DFT-HSE06 gives the (001) surface of GdAg2 [I4/mmm] (13.9 Å film) an E_vac − EF of 4.32 eV. DFT-PBEsol gives a (101)-oriented surface of tetragonal Ba2Zn [I4/mcm] (8.2 Å thin film) an E_vac − EF of 2.53 eV. mBEEF gives a (001)-oriented surface of tetragonal Pt8In [I4/mmm] (3.9 Å thin film) an E_vac − EF of 5.66 eV. DFT-PBEsol gives a (010)-oriented surface of orthorhombic HfRhAs [Pnma] (7.8 Å thin film) an E_vac − EF of 4.38 eV.